* PtIr2Ge4 (space group R-3m): DFT (r2SCAN) mean atomic volume 16.9 Å³ per atom
* Cd5Zn2Se2Te5 (space group R3m), uniaxial strain ε = +1.6% along [0001]: DFT (r2SCAN) mean atomic volume 31.7 Å³ per atom
* BiMnF6 (space group R-3): DFT (PBEsol) (remark: doubtful: it relaxed to a cell whose proportions differ from the given one's by over 8%) mean atomic volume 17.3 Å³ per atom
* Rh3Zn (space group Imm2), under biaxial strain of -1.5% in the (100) plane: DFT (r2SCAN) mean atomic volume 13.4 Å³ per atom